DFT results

At the optB88-vdW//rev-vdW-DF2 level, CH3CHC adsorbed on Si-terminated TiSi2(111) (Strukturbericht C54) (remark: the same calculation in rev-vdW-DF2 missed its lab check) shows a formation energy w.r.t. CH4(g) + H2(g) of 2.74 eV.
According to rev-vdW-DF2, Ru(CO)3 on Ru(10-15) (remark: this method missed its lab check) has a formation energy ΔEf with respect to solid ruthenium and gaseous CH4, H2O and H2 of 2.78 eV.